The (110) surface of CuAsO4 (I41md) (9.0 Å film) was studied in optB88-vdW, where its valence band maximum below the vacuum level equals 7.86 eV.

A W_Cr center in C11b Cr2Al (1 out of 18) was studied in SCAN+rVV10 (remark: doubtful: it includes the strain energy of another functional's geometry), where its substitution energy equals 0.30 eV.

A Se_O center (next to 3 Cd and 1 Zn) in CdZnO2 (R3m) (1 out of 16) was studied in CAM-B3LYP, where its theoretical widest band gap in the vicinity of the Fermi level equals 3.362 eV and its theoretical ε(lowest unoccupied) − ε(highest occupied) equals 3.362 eV.

In3GaP3Sb (Amm2) was studied in hybrid DFT (HSE06), where its theoretical bandgap equals 0.85 eV.

K2HSBr (P2_1/m) was studied in DFT (PBEsol), where its bulk elastic modulus equals 15 GPa.

The (110) surface of Sr4CaTe5 (I4/mmm) (9.8 Å film) was studied in DFT (PBEsol), where its surface formation energy equals 0.33 J/m2.

Within optB88-vdW, Mg2Pt5Au (Pbam) is found to have a DOS within ~0.4 eV of E_F of 0.745 states/eV per atom.

Pd12TeSeS2 (Imm2) was studied in DFT (r2SCAN) (remark: doubtful: it relaxed to a cell whose proportions differ from the given one's by over 8%), where its v_L (polycrystal) equals 3.635 km/s, its speed of sound (shear waves, polycrystal) equals 1.151 km/s and its θ_D from elastic constants equals 152.7 K.

Pd substituting for Ag in AgC4N3 (Ima2) (1 in 4) was studied in MVS, where its M_tot per cell equals 1 Bohr magnetons and its maximum local spin moment equals 0.840 Bohr magnetons.

Cd substituting for Tl in CsTlCl2 (R3m) (25% Cd) was studied in DFT-LDA, where its M_tot per cell equals 1 Bohr magnetons and its maximum local spin moment equals 0.229 Bohr magnetons.

Within r²SCAN+rVV10, a (11-20) slab of MgInVCl6 (P312) (12.6 Å thin film) (remark: doubtful: the result may have an error that comes from the set-up or the analysis) is found to have a maximum local spin moment of 1.867 Bohr magnetons.

Cd substituting for Mg (next to 2 Bi and 10 Mg) in Mg14MnBi (P-6m2) (1 in 42) was studied in hybrid DFT (HSE06) (remark: doubtful: it includes the strain energy of another functional's geometry), where its substitution energy equals -0.06 eV.

ScPd6Bi (P4/mmm) was studied in DFT (PBEsol), where its V/N equals 16.0 Å3/atom.

A (1 0 0) slab of YScAg4 (Cmmm) (10.2 Å thin film) was studied in r²SCAN+rVV10, where its electron work function equals 3.89 eV.

Pt7Ag6 (R-3m) was studied in PET-OMat-S (machine-learned potential), where its min. optical phonon freq. at Γ (imag. as negative) equals 24.58 cm-1.

Within PET-MAD-S 1.6 (machine-learned potential), a (1 0 0) slab of TaMoSi (Pnma) (13.6 Å thin film) is found to have a surface formation energy of 3.30 J/m2.

A V_Ni (q = 0) center (site 1 of 2) in Mg5CuNi2O8 (P4/mmm) (32-atom supercell) was studied in DFT (r2SCAN), where its avg. 1NN radial relaxation around the defect (+ outward, − inward) equals 0.196 Å and its maximum host-atom displacement equals 0.211 Å.

Within r²SCAN+SOC, a Cu_Si center in Ir2Si (Pnma) (25% Cu-doped) is found to have a DOS within ~0.4 eV of E_F of 0.590 states/eV per atom.

The (100) surface of MnFe2Ni (I4/mmm) (5.2 Å film) was studied in DFT (r2SCAN) (remark: doubtful), where its electron work function equals 4.48 eV.

Within DFT (r2SCAN), a Cu_Pd center (13-fold site) in Pd6Al5 (C2/m) (1 out of 18) is found to have a unit-cell parameter a of 7.250 Å, a length of lattice vector b of 12.91 Å, a length of lattice vector c of 4.308 Å, an avg. dopant–NN distance (13 neighbors) of 2.791 Å and a relative change in volume per atom of -0.532 %.

Within HSE12s, LaAgMoWO8 (I-4) (remark: doubtful: it includes the strain energy of another functional's geometry) is found to have an energy of mixing ΔE_mix (reference states: LaAgMo2O8 and LaAgW2O8, both in space group I-4) of -1.565 meV per atom.

InGa4P5 (I-4m2) was studied in PET-OMat-S (machine-learned potential) (remark: without LO-TO splitting), where its maximum zone-center phonon frequency (no LO-TO splitting) equals 367 cm-1.

A (0 0 1) slab of CaSnF6 (Fm-3m) (4.2 Å thin film) was studied in DFT (PBEsol), where its surface formation energy equals 0.33 J/m2.

Within DFT (r2SCAN), a Bi_Se center (3-fold site) in ScSe5 (Cmcm) (1 out of 30) (remark: doubtful) is found to have a DOS within ~0.4 eV of E_F of 0.184 states/eV per atom.

Within PET-OMat-S (machine-learned potential), Zn substituting for Ti in C15 TiCo2 (Fd-3m) (1 in 8) is found to have a substitution energy of 0.86 eV.

InGa3P4 (Pm-3m) was studied in optB88-vdW, where its DOS within ~0.4 eV of E_F equals 0.517 states/eV per atom.

NiCuTe (F-43m) was studied in hybrid DFT (HSE06), where its theoretical bandgap equals 0.00 eV.

A Ni_B center in w-BN (1 out of 36) was studied in DFT (PBEsol), where its M_tot per cell equals 3 Bohr magnetons and its maximum local spin moment equals 1.444 Bohr magnetons.

Within r²SCAN+SOC, a (1 1 0) slab of MgPtCuIn (F-43m) (6.7 Å thin film) is found to have a surface formation energy of 1.07 J/m2.

Pb substituting for Al in Sc4InAlN6 (P2/m) (1 in 4) was studied in hybrid DFT (HSE06) (remark: doubtful: it includes the strain energy of another functional's geometry), where its substitution energy equals 6.05 eV.

Within DFT (r2SCAN), a V_Ni (q = 0) center (14-fold site) in Ru2CoNi2Al5 (P4mm) (40-atom supercell) is found to have a DOS within ~0.4 eV of E_F of 0.418 states/eV per atom.

Within DFT (PBEsol), a V_O (q = 0) center (site 10 of 10) in TaNb3O10 (P1) (28-atom cell, chemical potentials of the pure elements) (remark: doubtful: it relaxed to a cell whose proportions differ from the given one's by over 8%) is found to have an E_form of 5.40 eV.